First-principles data

Within HISS, carbon ditelluride (space group Pa-3) (at 2 GPa) (remark: doubtful: it includes the strain energy of another functional's geometry) is found to have an enthalpy relative to the P42/mnm structure of -16.69 meV/atom.
Experiment gives CuFeO2 (delafosite, R-3m) an ordered moment of 4.4 μB (for Fe). CuFeO2 (space group P63/mmc) (spins parallel) was studied in HSE, where its largest spin moment on one atom equals 1.038 μB.
TiOF2 (space group P4/mmm) was studied in GGA-PBEsol, where its formation energy equals -3.24 eV per atom.
Zn<sub>5</sub>Cd<sub>2</sub>Te<sub>7</sub> (space group R3m) (+1% (0001) biaxial strain) was studied in GGA-PBEsol, where its calculated smallest direct gap equals 0.838 eV.